Simulation summary

crystal, case, method, remark, "lg(r_net / s⁻¹) per site, competing pathways excluded, T = 150 °C", "lg(r_net / s⁻¹) per site, competing pathways excluded, T = 250 °C", "lg(r_net / s⁻¹) per site, competing pathways excluded, T = 350 °C", "lg(r_net / s⁻¹) per site, competing pathways excluded, T = 450 °C"
a-HfO2 (6.7 OH/nm²), "reaction C6H15OSi* + H2O → C6H16OSi + OH* at a full inhibitor layer of butyl(dimethylamino)dimethylsilane (bound by SiMe2(nBu)(NMe2) + H* → SiC6H15* + C2H7N; 2.5 per nm²), 1.19 nm² surface unit cell, gas-phase pressure of 10 Pa", transition-state theory on r2SCAN+rVV10, this method missed its lab check on layers' densities and losses; crowded by its periodic images; one patch of a glass that a learned potential made; other bonds change too; the loss may only thin the layer, -0.3, 1.6, 2.6, 3.1